Task: estimate the MACE-MPA-0+D3(BJ) (machine-learned potential) result for InAl₃Ga₂N₆ (P1, no. 1).
Answer: formation energy referenced to the Cc phases of GaAl₂N₃ and GaIn₂N₃ 16.76 meV atom⁻¹